DFT results

formula; system; method; remark; result
amorphous InGaZnO4 with 3.4 oxygen atoms per nm² of its clean surface exchanged for chlorine at 2 Cl per O; reaction O(surface) + 2 HCl(g) → 2 Cl(surface) + H2O(g), surface unit cell of 1.16 nm²; r2SCAN+rVV10; "not checked against measurements; a rebuilt layer, which a real surface needn't reach; one patch of a glass that a learned potential made"; "integral reaction energy at this coverage, averaged from zero coverage -2.57 eV; average reaction energy from 1.7 per nm² to this coverage -2.28 eV"
rearranged form of amorphous SiO2 with F, after adsorbing 5.5 HF per nm²; removal of one surface atom as SiF4(g), 1.45 nm² cell; r2SCAN+rVV10; "not checked against measurements; a rebuilt layer, which a real surface needn't reach; an upper bound; one patch of a glass that a learned potential made"; energy cost of removal at the easiest site found, with any ligands abstracted from the surface 0.90 eV